Calculated properties

Crystal; Space group; System; Functional; Remark; Result
D019 Ir₃W(101̄0); -; 4.8 Å thick film; r2SCAN; -; "average nearest-neighbour interatomic distance 2.629 angstrom; slab thickness between the outermost nuclei 2.989 angstrom; shortest interatomic distance 2.613 angstrom"
CoGa₃Ti₂(101̄0); P6₃/mmc, hexagonal; 13.0 Å thick film; r2SCAN; -; "average nearest-neighbour interatomic distance 2.564 angstrom; slab thickness between the outermost nuclei 11.98 angstrom; shortest interatomic distance 2.434 angstrom"
Al₅Cu₄Rh; -; (110) thin film, around 9 Å thick, {310} surface in the parent cubic setting, substitutional Co on the outermost Cu sites; PBEsol; -; "average nearest-neighbour interatomic distance 2.479 angstrom; separation of the outermost nuclei along the surface normal 8.253 angstrom; distance from a substituted site to the nearest host atom in the film 2.347 angstrom"
AlAs₂B₃P₂(112̄0); P3m1, trigonal; 6.7 Å thick film; r2SCAN; -; "average nearest-neighbour interatomic distance 2.005 angstrom; slab thickness between the outermost nuclei 6.448 angstrom; shortest interatomic distance 1.857 angstrom"
Fe₄Ni₇Pd(001); P1̄, triclinic; 12.3 Å thick film; r2SCAN; -; "average nearest-neighbour interatomic distance 2.438 angstrom; slab thickness between the outermost nuclei 10.42 angstrom; shortest interatomic distance 2.404 angstrom"
Si₃Ti₂V(010); Amm2, orthorhombic; 9.3 Å thick film; r2SCAN; -; "average nearest-neighbour interatomic distance 2.515 angstrom; slab thickness between the outermost nuclei 7.548 angstrom; shortest interatomic distance 2.385 angstrom"
Mg2PbS3; P-3m1; (11-20) surface, 9.5 Å film; HSE06; -; "average nearest-neighbour interatomic distance 2.569 angstrom; slab thickness between the outermost nuclei 8.103 angstrom; shortest interatomic distance 2.458 angstrom"
Ba5Sr4Mg; P4/mmm; (110) surface, 9.2 Å film; r2SCAN; -; "average nearest-neighbour interatomic distance 4.156 angstrom; slab thickness between the outermost nuclei 6.608 angstrom; shortest interatomic distance 3.635 angstrom"
Mo2RuNi; -; (100) film, about 8 Å thick ({110} on the underlying tetragonal axes), with Ag for the outermost Ni; PBEsol; -; "average nearest-neighbour interatomic distance 2.592 angstrom; separation of the outermost nuclei along the surface normal 6.154 angstrom; distance from a substituted site to the nearest host atom in the film 2.783 angstrom"
KRhSe₂(112̄0); P3̄m1, trigonal; 9.6 Å thick film; HSE06; -; "average nearest-neighbour interatomic distance 2.617 angstrom; slab thickness between the outermost nuclei 8.845 angstrom; shortest interatomic distance 2.352 angstrom"
Pt2B; Pnnm; (010) surface, 11.2 Å film; r2SCAN; -; "average nearest-neighbour interatomic distance 2.126 angstrom; slab thickness between the outermost nuclei 10.03 angstrom; shortest interatomic distance 2.082 angstrom"
PbSnTe₂; Amm2, orthorhombic; isolated sheet, 1 ML; r2SCAN+rVV10; -; "average nearest-neighbour interatomic distance 2.945 angstrom; separation of the outermost nuclei along the surface normal 3.152 angstrom; cell length a 4.577 angstrom"
S₆Sn₂Ti; R3̄, rhombohedral; isolated sheet, 2 monolayers; HSE06+D3; doubtful: the cells may differ in a second way, such as a distortion that only some of them made, so their differences needn't come from the stated change; average nearest-neighbour interatomic distance 2.460 angstrom
CoV(101̄0); P6₃/mmc, hexagonal; 8.1 Å thick film; PBEsol; -; "average nearest-neighbour interatomic distance 2.355 angstrom; slab thickness between the outermost nuclei 6.934 angstrom; shortest interatomic distance 2.183 angstrom"
strontium molybdate (SrMoO₄); P2₁/c, monoclinic; (001)-oriented surface, 3.5 Å thick film; HSE06; -; "average nearest-neighbour interatomic distance 1.867 angstrom; slab thickness between the outermost nuclei 3.149 angstrom; shortest interatomic distance 1.731 angstrom"
BaMgAu2Ga; I-4m2; (100) surface, 6.6 Å film; r2SCAN; -; "average nearest-neighbour interatomic distance 2.803 angstrom; slab thickness between the outermost nuclei 4.363 angstrom; shortest interatomic distance 2.628 angstrom"
MoTa₄(001); I4/mmm, tetragonal; 8.2 Å thick film; r2SCAN; -; "average nearest-neighbour interatomic distance 2.762 angstrom; slab thickness between the outermost nuclei 6.219 angstrom; shortest interatomic distance 2.752 angstrom"
YNiAl2; Cmmm; (100) surface, 10.4 Å film; r2SCAN; -; "average nearest-neighbour interatomic distance 2.542 angstrom; slab thickness between the outermost nuclei 8.686 angstrom; shortest interatomic distance 2.355 angstrom"
PtS₁₀Sn₄; C2/m, monoclinic; isolated sheet, 1 ML; r2SCAN+D3(BJ); -; "average nearest-neighbour interatomic distance 2.504 angstrom; separation of the outermost nuclei along the surface normal 2.989 angstrom; cell length a 3.633 angstrom; b-axis length 31.35 angstrom"
Al₂Nb₃(100); P4/mbm, tetragonal; 10.4 Å thick film; r2SCAN; -; "average nearest-neighbour interatomic distance 2.623 angstrom; slab thickness between the outermost nuclei 9.230 angstrom; shortest interatomic distance 2.534 angstrom"
As₂Pd₃(010); Ibam, orthorhombic; 5.1 Å thick film; r2SCAN; -; "average nearest-neighbour interatomic distance 2.425 angstrom; slab thickness between the outermost nuclei 2.818 angstrom; shortest interatomic distance 2.408 angstrom"
CrMoCN; P3m1; (11-20) surface, 4.2 Å film; PBEsol; -; "average nearest-neighbour interatomic distance 1.948 angstrom; slab thickness between the outermost nuclei 2.681 angstrom; shortest interatomic distance 1.874 angstrom"
FeMnNi₂(112̄0); R3m, rhombohedral; 7.3 Å thick film; PBEsol; doubtful; "average nearest-neighbour interatomic distance 2.379 angstrom; slab thickness between the outermost nuclei 6.232 angstrom; shortest interatomic distance 2.358 angstrom"
CaITeTl; R3m, rhombohedral; isolated sheet, 1 ML; r2SCAN+rVV10; -; "average nearest-neighbour interatomic distance 3.157 angstrom; separation of the outermost nuclei along the surface normal 5.487 angstrom; cell length a 4.476 angstrom"